Relaxed structures from a DFT study of interstitial O near the interface of amorphous HfO2 on amorphous SiO2

They can include metastable forms and reference structures, such as a clean host or a free molecule. Learned potentials proposed many of the starting structures, and made any amorphous part.

A periodic cell (Hf40O150Si35), relaxed in r2SCAN:
225
Lattice="11 0 0 0 11 0 0 0 24.3671" pbc="T T T"
O 7.008 3.641 0.096
Si 7.984 2.339 0.215
Hf 8.043 7.337 0.185
Hf 3.301 10.749 0.276
O 1.19 3.263 0.591
O 0.773 8.674 0.556
Hf 4.333 7.583 0.928
O 7.045 1.214 0.977
O 9.302 2.785 1.096
Hf 10.589 4.613 1.199
O 1.605 0.238 1.342
O 6.249 8.009 1.272
O 8.702 5.75 1.44
Hf 10.813 10.306 1.372
O 9.032 8.659 1.489
Hf 7.285 10.069 1.547
O 3.976 0.874 1.91
O 3.446 9.263 1.909
O 9.059 0.118 2.032
Hf 2.223 2.115 2.105
O 0.56 5.935 2.367
O 4.173 3.339 2.529
O 3.424 6.667 2.477
Hf 5.655 1.934 2.77
O 0.195 1.538 2.974
O 7.378 2.988 3.001
O 0.226 9.085 3.032
O 5.834 10.776 2.969
Hf 9.245 1.892 3.126
Hf 7.869 4.969 3.176
O 9.804 4.122 3.257
Hf 1.653 7.6 3.268
O 1.574 3.553 3.405
O 7.587 9.174 3.399
Hf 3.73 10.455 3.532
O 5.951 5.463 3.603
Hf 9.36 8.286 3.55
Hf 3.973 5.035 3.683
O 2.569 1.028 3.985
O 8.352 6.635 4.257
O 8.18 0.612 4.397
Hf 0.331 5.021 4.397
O 2.813 8.729 4.485
O 2.186 5.971 4.612
O 10.981 7.149 4.611
O 5.372 1.673 4.707
Hf 6.683 10.132 4.917
Hf 1.089 2.014 4.978
O 9.948 2.368 5.243
O 3.792 3.787 5.304
O 4.694 10.177 5.26
O 0.206 0.166 5.445
O 7.599 4.425 5.446
O 6.179 8.169 5.479
O 9.315 9.059 5.473
O 4.494 6.22 5.555
Hf 6.561 6.201 5.723
O 1.227 3.871 5.833
Hf 9.204 0.403 6.111
O 10.104 5.294 6.086
Hf 4.195 8.335 6.117
Hf 4.433 2.171 6.435
Hf 9.942 7.337 6.425
Hf 8.979 3.624 6.615
Hf 2.769 5.074 6.575
O 2.196 1.438 6.751
O 7.396 10.584 6.752
O 8.082 6.862 7.042
Hf 1.098 10.406 7.043
O 8.247 1.846 7.176
O 2.821 9.478 7.183
O 0.38 8.432 7.408
O 5.777 3.115 7.495
O 3.337 6.923 7.533
O 4.959 0.572 7.617
O 1.152 5.71 7.771
O 10.254 10.914 7.879
O 3.269 3.678 7.976
O 5.901 5.917 8.005
O 5.081 8.895 7.967
O 0.057 3.074 8.056
Hf 6.879 0.741 8.45
O 8.793 4.339 8.545
Hf 1.76 7.495 8.568
Hf 1.708 2.097 8.823
O 1.697 0.008 8.86
Hf 7.806 6.194 8.954
Hf 3.763 10.454 8.952
Hf 10.89 4.723 9.121
O 9.862 6.652 9.123
Hf 5.113 4.054 9.192
Hf 4.898 7.455 9.297
O 8.017 10.157 9.353
O 3.531 1.539 9.516
O 8.523 1.569 9.662
O 3.076 8.536 9.654
Hf 9.864 0.014 9.803
O 6.934 7.731 9.84
O 3.886 5.805 9.925
O 6.099 2.394 9.983
O 5.66 10.814 10.01
O 6.809 4.862 10.185
O 1.468 3.742 10.302
O 1.192 6.367 10.276
O 0.223 1.426 10.389
Hf 8.024 3.236 10.553
O 10.464 9.288 10.619
O 9.934 4.026 10.891
Hf 6.908 9.523 10.896
Hf 10.56 7.415 11.011
O 4.109 3.673 11.098
O 5.022 8.427 11.198
Hf 4.377 1.65 11.349
O 3.559 10.653 11.341
Hf 2.743 5.109 11.4
O 8.888 6.653 11.759
Hf 0.286 2.804 11.853
O 7.923 10.848 12.03
Si 4.076 9.367 12.145
O 2.464 1.976 12.306
O 8.23 2.453 12.366
O 5.833 1.434 12.664
O 0.57 7.245 12.672
Si 7.412 1.145 12.893
O 7.252 8.233 12.866
O 3.472 5.934 13.037
O 2.946 8.631 13.032
O 0.952 4.335 13.136
Si 8.351 7.058 13.216
O 5.262 9.805 13.242
O 0.275 1.724 13.528
Si 1.848 1.39 13.707
O 2.027 10.826 13.926
Si 6.167 8.711 14.031
O 7.665 5.863 14.051
O 9.5 7.742 14.134
Si 0.101 7.426 14.191
O 5.351 7.377 14.347
O 9.594 4.206 14.413
Si 4.33 6.098 14.381
Si 2.287 9.32 14.351
O 7.687 0.869 14.471
Si 0.198 4.537 14.588
O 5.07 4.667 14.596
O 0.912 8.65 14.842
O 2.666 2.115 14.89
O 0.386 6.085 15.023
Si 8.31 4.855 15.166
O 7.069 9.383 15.186
O 3.344 9.252 15.567
O 7.186 3.828 15.736
Si 7.724 10.818 15.676
O 3.549 6.359 15.797
O 0.606 3.71 15.904
Si 5.569 3.9 15.938
O 4.925 2.427 16.127
Si 3.39 1.958 16.321
O 9.228 10.773 16.299
O 8.837 5.721 16.427
O 6.795 0.25 16.927
O 3.233 0.472 16.894
O 0.356 1.27 16.909
Si 3.4 9.895 17.044
Si 0.915 2.792 17.186
O 5.008 4.728 17.231
Si 4.32 6.209 17.228
O 2.524 2.841 17.371
O 5.607 7.179 17.399
Si 10.04 0.512 17.498
O 4.832 9.66 17.689
Si 8.937 5.697 18.034
O 2.379 9.133 18.038
Si 6.223 10.313 18.101
O 9.172 1.66 18.279
O 3.286 6.61 18.403
O 7.148 9.021 18.443
O 10.298 6.408 18.52
O 0.22 3.283 18.567
O 8.773 4.195 18.584
O 10.408 10.436 18.648
O 7.763 6.507 18.724
Si 6.555 7.522 18.666
Si 9.701 2.984 19.067
Si 2.632 7.933 19.11
O 6.03 0.196 19.421
O 1.247 7.52 19.748
Si 10.712 7.127 19.905
O 5.832 7.304 20.09
Si 9.903 10.095 20.152
O 3.563 8.465 20.342
O 9.892 8.485 20.267
O 8.426 10.667 20.463
Si 7.017 0.421 20.665
O 9.622 2.837 20.687
O 7.184 2.01 20.815
O 10.507 6.087 21.139
Si 4.669 7.601 21.165
O 10.902 10.822 21.21
Si 8.314 2.8 21.651
O 3.922 6.264 21.697
O 7.764 4.272 22.017
O 6.29 10.867 21.986
O 5.379 8.43 22.383
O 0.965 1.848 22.621
O 1.026 7.505 22.613
Si 0.414 0.304 22.66
O 5.179 4.212 22.689
Si 10.669 6.555 22.689
O 2.575 4.094 22.792
Si 3.854 5.133 22.879
O 1.727 10.275 22.991
O 8.519 2.006 23.068
Si 6.126 9.704 23.065
Si 6.668 4.599 23.18
O 9.412 7.417 23.166
Si 1.946 2.789 23.536
O 6.777 6.127 23.609
Si 1.59 8.662 23.555
O 10.809 5.335 23.752
O 7.507 9.341 23.841
O 3.176 8.604 23.89
O 10.428 10.997 23.874
O 3.066 1.78 24.143
O 3.909 5.921 24.282
O 5.253 10.279 24.319

A periodic cell (Hf80O301Si70, charge +2), relaxed in HSE06:
451
Lattice="11 11 0 -11 11 0 0 0 24.3671" pbc="T T T"
Hf -2.987 7.36 0.118
O -3.971 14.681 0.103
O 6.962 14.687 0.089
Hf -7.721 10.768 0.229
Hf 3.269 10.755 0.225
Si -3.002 13.377 0.191
Si 7.926 13.375 0.194
Hf -2.98 18.352 0.151
O 0.765 8.674 0.475
O 0.729 19.74 0.498
O 1.158 3.262 0.564
O 1.17 14.273 0.573
Hf -6.685 7.622 0.893
Hf 4.322 7.611 0.881
O -3.959 12.258 0.946
O 6.974 12.256 0.951
O -1.741 2.814 1.057
Hf -0.425 4.638 1.12
O -1.687 13.811 1.076
O -4.768 8.035 1.221
O 6.234 8.025 1.238
Hf -0.399 15.651 1.153
Hf -0.213 10.293 1.261
O 1.571 11.245 1.28
O -9.403 11.266 1.281
Hf -0.216 21.372 1.321
O -1.975 8.711 1.384
O -1.995 19.723 1.409
O -2.291 5.828 1.456
Hf -3.731 10.091 1.48
Hf 7.24 10.08 1.484
O -2.274 16.83 1.486
O -7.593 9.288 1.883
O 3.389 9.265 1.866
O -7.034 11.902 1.875
O 3.951 11.88 1.862
O -1.934 11.143 1.966
O 9.004 11.158 1.968
Hf -8.796 13.099 2.065
Hf 2.202 13.105 2.062
O 0.645 5.866 2.283
O 0.662 16.904 2.293
O 3.457 6.703 2.468
O -6.802 14.394 2.519
O 4.189 14.378 2.5
O 3.451 17.722 2.476
Hf -5.331 12.967 2.664
Hf 5.64 12.951 2.683
O 0.211 9.088 2.94
O -5.165 10.802 2.914
O 5.801 10.788 2.922
O 0.167 1.441 2.967
O 0.222 12.56 2.971
O -3.603 14.02 2.98
O 7.365 14.01 2.967
O 0.206 20.137 2.965
Hf -1.764 1.893 3.088
Hf -1.726 12.896 3.081
O -1.191 4.128 3.207
Hf -3.114 4.965 3.16
Hf 1.648 7.615 3.209
O -1.154 15.146 3.227
Hf -3.076 15.975 3.211
Hf 1.656 18.662 3.223
O -3.433 9.168 3.302
O 7.552 9.191 3.328
O 1.54 3.472 3.409
Hf -1.653 8.283 3.407
O 1.637 14.549 3.41
Hf -1.66 19.322 3.426
Hf -7.273 10.475 3.499
Hf 3.695 10.458 3.485
O -5.029 5.508 3.604
Hf 3.99 16.071 3.646
O -4.991 16.522 3.626
Hf 4.045 5.094 3.66
O -8.456 12.019 3.932
O 2.56 12.031 3.923
Hf 0.396 4.975 4.311
O -2.663 6.663 4.284
O -2.79 11.605 4.35
Hf 0.421 16.026 4.314
O -2.639 17.698 4.315
O -0.068 7.094 4.409
O 8.192 11.618 4.378
O -0.054 18.139 4.412
O -8.228 8.787 4.474
O 2.744 8.76 4.47
O 2.208 5.972 4.587
O -5.605 12.687 4.609
O 5.39 12.684 4.636
O 2.219 17.018 4.603
Hf -4.316 10.139 4.831
Hf 6.647 10.158 4.849
Hf 1.109 1.979 4.987
Hf 1.139 13.028 4.971
O -1.009 2.344 5.184
O -6.307 10.206 5.22
O 4.653 10.2 5.212
O -0.993 13.348 5.179
O -1.686 9.072 5.308
O -7.078 14.894 5.328
O 3.918 14.909 5.326
O -1.677 20.123 5.331
O -3.379 4.429 5.411
O -4.84 8.213 5.427
O 6.152 8.216 5.439
O -3.33 15.46 5.43
O 4.508 6.308 5.546
Hf -4.432 6.26 5.624
O 0.296 11.205 5.634
O 4.511 17.318 5.571
Hf -4.414 17.269 5.675
O 1.302 3.864 5.82
O -10.707 11.202 5.814
O 1.298 14.908 5.819
O -0.813 5.28 6.008
O -0.789 16.325 6.012
Hf -6.855 8.387 6.114
Hf 4.135 8.386 6.103
Hf -1.778 11.386 6.067
Hf 9.203 11.352 6.086
Hf -1.132 7.304 6.211
Hf -1.113 18.332 6.217
Hf -6.5 13.192 6.3
Hf 4.477 13.217 6.326
Hf -1.959 3.645 6.532
Hf 2.792 5.178 6.547
Hf -1.889 14.652 6.545
O -8.535 12.626 6.623
O 2.453 12.647 6.614
Hf 2.79 16.178 6.575
O -3.662 10.67 6.681
O 7.308 10.687 6.695
O -2.925 6.777 7.03
O -2.897 17.831 7.047
O 0.478 8.108 7.118
Hf 0.86 10.15 7.173
O 8.423 12.844 7.204
O -2.593 12.864 7.159
O 0.496 19.098 7.152
O 2.779 9.671 7.382
O -8.224 9.75 7.395
Hf 0.843 21.12 7.363
O 3.245 7.021 7.465
O -6.076 11.584 7.547
O 4.913 11.59 7.55
O 3.196 18.041 7.457
O -5.044 13.895 7.558
O 5.948 13.897 7.586
O 9.77 10.318 7.845
O -1.131 10.366 7.758
O -5.897 8.763 7.881
O 5.122 8.822 7.852
O 3.458 14.705 7.938
O 3.453 3.72 7.95
O 1.277 5.587 7.963
O 0.069 14.058 8.028
O 1.292 16.544 8.021
O -5.082 16.802 8.022
O 0.131 3.072 8.091
O -5.139 5.768 8.104
Hf -4.18 11.968 8.218
Hf 6.782 12.008 8.244
Hf 1.931 2.269 8.444
O -2.123 15.295 8.449
O -2.11 4.295 8.459
Hf 1.878 13.266 8.501
Hf 1.716 7.51 8.727
O 0.972 11.456 8.689
Hf 1.717 18.434 8.791
Hf -3.171 6.048 8.931
Hf -6.911 10.323 8.949
O -10.169 11.546 8.862
Hf -3.14 17.058 8.924
Hf 4.037 10.375 8.951
Hf -0.104 4.701 9.184
O -1.155 6.544 9.241
Hf -5.781 15.02 9.168
Hf 5.146 15.016 9.239
Hf -0.123 15.652 9.222
Hf -6.054 7.364 9.311
Hf 5.005 7.444 9.25
O -1.157 17.527 9.252
O -7.658 12.249 9.507
O 3.385 12.315 9.53
O -4.851 10.45 9.582
O 6.127 10.471 9.607
O -2.531 12.107 9.648
O 0.455 19.992 9.582
O -7.771 8.488 9.672
O 3.255 8.486 9.662
O 0.468 8.958 9.65
Hf -0.824 10.79 9.742
Hf 10.06 10.802 9.723
O 8.536 12.161 9.707
O -4.018 7.629 9.755
O 7.001 7.638 9.785
O 3.994 5.8 9.858
O 3.851 16.787 9.935
O -4.996 13.197 10.026
O 6.055 13.227 10.04
O -4.049 15.611 10.14
O -4.071 4.647 10.186
O 1.435 14.575 10.286
O 1.469 3.666 10.388
O 1.178 6.303 10.405
O 1.116 17.31 10.498
Hf -2.96 13.887 10.578
Hf 7.979 13.938 10.617
O -1.861 9.267 10.71
O 9.091 9.294 10.673
O -1.077 3.676 10.87
Hf -0.542 7.644 10.909
O -6.939 14.642 10.945
O -1.136 14.734 10.88
Hf -0.553 18.689 10.89
Hf -3.885 9.339 10.979
Hf 7.065 9.374 11.024
O 4.035 14.639 11.026
O -0.128 11.973 11.102
O 3.912 10.59 11.245
Hf 2.809 5.2 11.264
O -5.818 8.338 11.252
O 5.161 8.341 11.273
O -7.057 10.585 11.282
Hf -6.691 12.674 11.314
Hf 4.169 12.675 11.446
Hf 2.644 16.087 11.453
O -0.252 0.845 11.585
O -2.046 6.565 11.803
Hf 0.389 2.828 11.892
Hf 0.299 13.676 11.893
O -1.98 17.688 11.926
Si -6.765 9.278 12.188
Si 4.19 9.302 12.177
O -3.669 10.86 12.174
O 7.401 10.91 12.185
O -8.595 12.925 12.328
O 2.374 12.868 12.406
O -3.13 13.4 12.431
O 7.892 13.457 12.475
O 0.424 7.494 12.61
O 0.388 18.986 12.557
O -0.106 0.263 12.867
O -3.727 8.119 12.934
O -5.554 12.563 12.898
O 5.472 12.568 12.899
O 3.462 5.918 12.974
O 7.273 8.231 12.989
O -7.994 8.593 12.996
O 2.91 8.712 12.958
O 1.067 15.407 12.951
O 3.518 16.874 13.039
Si -3.993 12.164 13.053
Si 7.032 12.201 13.072
Si -2.627 6.921 13.245
Si -2.564 18.115 13.345
O 0.714 3.958 13.421
O -5.756 9.669 13.425
O 5.222 9.75 13.38
O 0.317 1.376 13.665
O 1.615 10.757 13.819
Si -8.944 12.317 13.786
Si 1.736 12.344 13.849
O 0.276 12.99 13.766
O -3.309 5.693 14.043
O -8.588 10.813 13.966
Si -4.792 8.585 14.127
Si 6.171 8.701 14.15
Si 0.094 18.701 14.104
Si 0.042 7.404 14.162
O -1.559 7.646 14.227
O -1.32 15.254 14.196
O -3.254 16.943 14.202
Si 4.315 6.077 14.341
Si 2.176 9.34 14.281
O -1.504 18.888 14.303
O -5.573 7.217 14.416
O 5.332 7.357 14.411
Si -8.543 9.261 14.377
Si 0.273 15.649 14.39
Si 4.328 17.001 14.422
O -5.904 15.666 14.512
O -3.585 11.883 14.584
O 7.462 11.933 14.607
O 0.472 17.233 14.621
O 4.949 15.526 14.706
O -1.518 3.998 14.784
Si 0.045 4.429 14.848
O 0.323 5.999 14.891
O 0.953 8.499 14.896
O 1.016 19.77 14.886
O 2.716 12.857 14.993
O -8.374 13.207 14.959
Si -2.558 15.792 15.114
Si -2.82 4.805 15.32
O -3.893 9.307 15.253
O 7.072 9.409 15.287
O 3.255 9.504 15.453
O -7.546 9.143 15.631
O 3.45 6.274 15.711
Si -3.377 10.794 15.735
O -3.756 14.825 15.655
Si 7.744 10.851 15.754
O 0.726 14.95 15.768
O 3.514 17.344 15.797
O 7.044 14.833 15.936
Si -5.369 14.934 15.858
O -6.04 13.475 16.089
Si 5.425 14.832 16.1
O 0.629 3.78 16.181
O 9.321 10.901 16.179
O -1.854 10.893 16.281
Si -7.542 12.974 16.356
O 4.823 13.35 16.364
O -1.817 16.388 16.413
O -2.318 5.809 16.481
Si 3.275 12.891 16.506
O -7.663 11.445 16.78
O 0.189 12.512 16.784
O 0.448 1.263 16.996
Si 3.356 9.929 17.002
O -4.301 11.158 16.999
Si -7.588 9.877 17.07
O 7.037 11.245 17.141
Si 0.804 14.006 17.075
O -5.926 15.799 17.127
Si 4.145 6.136 17.181
O 2.968 11.473 17.195
O 4.835 15.71 17.337
Si 4.237 17.219 17.254
Si 1.003 2.761 17.373
O -5.423 7.12 17.429
O 4.892 9.879 17.366
Si -1.051 11.694 17.442
O 2.389 13.922 17.377
O 2.62 2.789 17.471
O 5.161 7.338 17.537
Si 10.059 11.553 17.483
O 2.497 8.932 17.914
O -6.241 9.606 17.859
O -8.706 9.221 18.028
Si -2.149 16.706 17.954
O -3.506 17.513 17.999
Si -2.082 5.769 18.074
Si 6.184 10.334 18.143
Si -4.828 10.25 18.204
O -1.93 12.82 18.236
O 3.016 6.312 18.327
O 9.239 12.734 18.252
O 0.041 14.536 18.408
O 3.185 17.697 18.375
O -0.742 6.573 18.456
O -3.906 8.961 18.533
O -2.053 4.254 18.58
Si 6.38 7.46 18.591
O 6.938 8.973 18.586
O 10.292 10.426 18.616
O -0.614 10.633 18.583
O -0.963 17.59 18.555
Si -4.505 7.46 18.717
O 0.346 3.193 18.781
O -3.291 6.449 18.847
O -2.403 15.349 18.781
Si 2.644 7.756 19.015
Si -1.4 14.126 19.05
Si -1.233 3.001 19.121
Si 2.526 19.004 19.092
O -4.997 11.196 19.477
O 5.873 11.196 19.456
O 1.115 18.597 19.669
O 1.256 7.59 19.755
Si -0.293 7.239 19.856
Si -0.408 18.223 19.917
O 5.973 7.001 20.094
O -5.294 7.26 20.099
O 3.729 8.257 20.123
Si -1.084 10.219 20.079
Si 9.806 10.165 20.143
O -1.078 8.615 20.188
O -7.555 8.488 20.351
O 8.328 10.746 20.414
O -2.562 10.756 20.436
O -1.2 19.569 20.354
O -1.446 2.834 20.718
Si -3.979 11.477 20.677
Si 6.907 11.466 20.655
O -1.38 13.885 20.663
O -3.826 13.065 20.81
O 7.083 13.053 20.79
O -0.544 6.173 21.059
Si 4.769 7.462 21.081
O -0.062 10.911 21.127
O -0.54 17.137 21.114
Si -6.437 7.631 21.157
O 10.825 10.916 21.162
Si -2.776 2.814 21.635
Si -2.685 13.85 21.633
O 3.946 6.215 21.688
O 3.827 17.309 21.723
O -3.297 4.292 22.001
O -4.685 10.928 22.009
O 6.233 10.911 22
O -3.245 15.31 22.017
O 5.406 8.419 22.245
O -5.688 8.495 22.33
O 0.966 1.881 22.572
Si -0.36 6.583 22.619
O 1.009 7.513 22.551
Si 0.426 11.334 22.592
Si -10.613 11.352 22.605
O 0.97 12.874 22.592
O 1.003 18.531 22.583
O -5.829 15.184 22.73
O 5.125 15.25 22.677
Si -0.348 17.581 22.661
O 2.564 4.108 22.789
O 2.539 15.124 22.794
Si 3.855 5.118 22.888
O -9.311 10.305 22.921
O 1.725 10.287 22.931
Si 3.805 16.167 22.883
Si -4.907 9.731 23.028
Si 6.092 9.683 23.002
O 8.419 13.018 23.049
O -2.474 13.054 23.048
O -1.609 7.438 23.116
Si -4.386 4.626 23.16
Si -4.341 15.611 23.179
O -1.603 18.427 23.157
Si 1.929 2.803 23.51
Si 1.584 8.668 23.48
Si 1.93 13.81 23.518
Si 1.55 19.707 23.506
O -4.263 6.152 23.58
O -4.255 17.14 23.601
O -0.23 5.354 23.676
O -0.204 16.355 23.711
O 3.164 8.611 23.829
O -3.528 9.341 23.787
O 7.47 9.333 23.783
O -0.58 11.001 23.779
O 10.415 11.068 23.83
O -7.867 8.651 23.865
O -7.952 12.802 24.126
O 3.045 12.8 24.13
O 3.896 5.932 24.274
O 5.214 10.214 24.277
O -5.761 10.296 24.301
O 3.878 16.947 24.287
